{"compound": "MgAg6S4", "space_group": "P42/nmc", "method": "r²SCAN shifted to the HSE06 gap", "long-wavelength limit of the optical refractive index n_∞": 2.51, "optical dielectric constant": 6.32, "589 nm refractive index": 2.81, "long-wavelength refractive-index anisotropy": 0.015, "birefringence Δn at 589 nm": 0.096, "direct absorption onset at α = 1 μm⁻¹ [eV]": 2.10}
{"compound": "C12H15N3S2", "space_group": "Cc", "method": "DFT-r2SCAN", "r2SCAN gap without SOC [eV]": 3.15}
{"compound": "ordered Hf0.2Ti0.8Ru", "space_group": "P4/mmm", "method": "DFT-r2SCAN", "density of electronic states at ε_F [per eV per atom]": 0.22}
{"compound": "Sn2AlBa3O9", "space_group": "P-3m1", "method": "DFT-r2SCAN", "density of electronic states at ε_F [per eV per atom]": 0.40}
{"compound": "NbTi7N8", "space_group": "Fm-3m", "method": "DFT-r2SCAN", "density of electronic states at ε_F [per eV per atom]": 0.40}
{"compound": "C11H18O3S2", "space_group": "C2", "method": "r²SCAN+rVV10", "ratio of bulk modulus to shear modulus": 2.12, "longitudinal speed of sound [km/s]": 3.55, "sound velocity v_T (shear mode) [km/s]": 1.91, "average sound velocity [km/s]": 2.13, "θ_Debye [K]": 307, "κ_L,min [W/(m·K)]": 0.96}
{"compound": "AgZrO5As", "space_group": "C2/c", "method": "DFT-r2SCAN", "formation energy [eV atom⁻¹]": -2.03}
{"compound": "Pd6BAs2", "space_group": "P21/c", "method": "DFT-r2SCAN", "density of electronic states at ε_F [per eV per atom]": 0.38}
{"compound": "WHfBaN4", "space_group": "P21/m", "method": "r²SCAN shifted to the HSE06 gap", "refractive index along the b axis at 589 nm": 2.46, "refractive index at 589 nm nearly normal to the ab plane": 2.51, "n(589 nm) at 5° from the a axis": 2.68}
{"compound": "GaTaPt2", "space_group": "P63/mmc", "method": "DFT-r2SCAN", "mean imaginary part of the interband dielectric function from 800 to 2500 nm": 14}
{"compound": "FeRaTeO6", "space_group": "P312", "method": "r²SCAN+U", "in-plane electron effective mass m*_ab [mₑ]": 1.4, "effective electron mass in the c direction [mₑ]": 4.8}
{"compound": "W6VNb", "space_group": "Cmmm", "method": "DFT-r2SCAN", "real part of the dielectric constant at a wavelength of 633 nm": -2.4, "imaginary part of the dielectric constant at a wavelength of 633 nm": 25}
{"compound": "SnCa3Se4", "space_group": "P4/mmm", "method": "DFT-HSE06", "calculated direct gap E_g^dir [eV]": 0.65, "calculated SOC-corrected band gap [eV]": 0.59, "calculated lowest direct energy gap with spin–orbit effects [eV]": 0.59}
{"compound": "Y3NbO7", "space_group": "P-1", "method": "DFT-r2SCAN", "average atomic basin volume of yttrium from Bader analysis [Å³]": 12.5, "average atomic basin volume of niobium from Bader analysis [Å³]": 8.9, "average atomic basin volume of oxygen from Bader analysis [Å³]": 14.2}
{"compound": "ZnCo2Sc5", "space_group": "I4/mcm", "method": "DFT-r2SCAN", "minimum Sc–Co interatomic distance [Å]": 2.64, "minimum Sc–Zn interatomic distance [Å]": 2.98}
{"compound": "Ti6Si2P", "space_group": "P-62m", "method": "DFT-r2SCAN", "elastic constant C11 [GPa]": 290, "elastic constant C12 [GPa]": 92.9, "elastic constant C13 [GPa]": 104, "elastic constant C33 [GPa]": 220, "elastic constant C44 [GPa]": 107}